formula & symmetry & system & method & volume per atom [Å^3/atom] \\
\hline
Ag3Ni2F7 & I4/mmm, tetragonal & at 16 gigapascals & CHGNet 0.3.0 (machine-learned potential) & 12.0 \\
ordered Sn0.375Ge0.625S & Cm, monoclinic & Cm site ordering, fraction of unlike pairs = 12% & MACE-MPA-0 (machine-learned potential) & 22.7 \\
ordered Si2.5Ge1.5C & Cm, monoclinic & at 12 gigapascals & DFT (PBEsol) & 15.0 \\
ScZrP2 & R-3m, rhombohedral & - & MACE-MPA-0 (machine-learned potential) & 18.3 \\